First-principles data

rVV10 predicts that FeOCl (P2/c) (on the lattice of FeOBr) (remark: doubtful: the gap is so narrow that the bands may be inverted) has a hole conductivity effective mass (directional harmonic mean) of 1.035 m_0.
DFT (r2SCAN) gives SbInF6 (R-3) (-2.25% biaxial strain in the (0001) plane, other dimensions held) (remark: doubtful) a hole conductivity effective mass (directional harmonic mean) of 1.834 m_0.